Simulation summary

Q: What does DFT-PBEsol give for a germanium substitutional on boron in c-BN (net charge +1 e) (remark: from a small supercell, whose images affect the defect strongly)?
A: The d(Ge–N) for the 4 closest N atoms is 1.77 Å and the k_stretch(Ge–N) for the 4 nearest N atoms is 26.5 eV/Å².

Task: estimate the DFT-PBEsol result for a germanium substitutional on silicon in beta-Si3N4 (neutral charge state).
Answer: d(Ge–N) for the 4 closest N atoms 1.84 Å and k_stretch(Ge–N) for the 4 nearest N atoms 16.3 eV/Å²